{"compound": "ordered Cd0.5Zn0.5Se0.5Te0.5", "space_group": "R3m", "method": "PET-OMat-S (machine-learned potential)", "frequency of the lowest Γ-point optical mode (negative values denote imaginary frequencies) [cm^-1]": 38.07}